Task: estimate the HSE06 on r2SCAN geometries result for an O atom (bonded to 1 In, 1 Ga and 2 Zn; 3.68 Å from the defect) at interstitial H (charge +1; as a hydroxyl; nearest metals Zn at 2.5 Å, In at 2.6 Å, Ga at 2.9 Å, Zn at 2.9 Å and Zn at 3.1 Å) in amorphous InGaZnO4 (cooled at 3 K/ps) (remark: such values missed their lab check; a learned potential made the glass; includes a lasting rearrangement of the glass).
Answer: ¹⁷O quadrupolar coupling constant C_Q -1.83 MHz